First-principles data

ZnAuInSe3 (Cm) was studied in r2SCAN+rVV10, where its net spin moment equals 0.0 μ_B/atom. Within r2SCAN, B1 baria(111) (on: cation) (remark: with the H2O split) is found to have a ΔE_ads(H2O) at a metal/metalloid cation site of -2.38 eV. Within r2SCAN, Hf5MoN6 (C2/m) is found to have a formation energy per atom of -1.6 eV per atom. Bi2TiO5 (Pnma) was studied in DD-r2SCANH with spin-orbit coupling, where its theoretical bandgap energy equals 3.9 eV. Ag2AlBSe4 (I-4) was studied in r2SCAN, where its bulk modulus equals 68 GPa. monoclinic Nb6C5 (C2/m) was studied in r2SCAN+rVV10, where its elongation of the Wulff polyhedron equals 1.03, its Wulff shape flatness equals 1.007, its largest {hkl} Wulff area fraction equals 64 %, its mean surface energy of the equilibrium morphology equals 2.27 J m⁻², its formation energy of a 5 nm nanoparticle equals -0.472 eV per atom and its sphericity of the Wulff shape equals 0.82. Ca2MgSi2O7 (P-421m) was studied in HSE06, where its theoretical smallest direct gap equals 6.77 eV. Tm2MnGe4O12 (Cmme) was studied in r2SCAN+U, where its mass density equals 6.07 g cm⁻³ and its energy above the lowest-energy combination of other phases equals 11 meV per atom. Within r2SCAN+rVV10, Sc2OsSn (Fm-3m) is found to have a bulk modulus of 133 GPa. Within r2SCAN, NiRhAs (P4/nmm) is found to have a formation energy per atom of -0.4 eV per atom. The (01-12) surface of Ta6Ni7 (R-3m) was studied in r2SCAN, where its E_vac − E_F equals 4.3 eV. Within r2SCAN, KSrCeBiO6 (P-1) is found to have a net spin moment of 0.0 μ_B/atom.